Calculated properties

Task: estimate the rev-vdW-DF2//r2SCAN+rVV10 result for tricarbonyl(trimethylenemethane)ruthenium adsorbed on a full inhibitor layer of diethyl disulfide (bound by Et2S2 → 2 C2H5S*; 2.8 per nm²) on clean TiN(100) (in-plane cell area 1.78 nm²) (remark: not checked against measurements; its electronic state is in doubt).
Answer: molecular ΔE_ads (negative for binding) -0.40 eV

Q: What does transition-state theory on r2SCAN+rVV10 give for 1-octanethiol adsorbed on OH-terminated amorphous HfO2 (6.7 OH nm⁻²) (in-plane cell area 2.39 nm²) (remark: not checked against measurements; one patch of a glass that a learned potential made)?
A: The Arrhenius activation energy for molecular desorption (250 °C) is 1.42 eV, the base-10 logarithm of the Arrhenius A factor for non-dissociative desorption in s⁻¹ at 250 °C is 19.5, the log10 of the molecular desorption rate constant in s⁻¹ at 150 °C is 2.5, the log10 of the molecular desorption rate constant in s⁻¹ at 250 °C is 5.8, the log10 of the molecular desorption rate constant in s⁻¹ at 350 °C is 8.0 and the log10 of the molecular desorption rate constant in s⁻¹ at 450 °C is 9.6.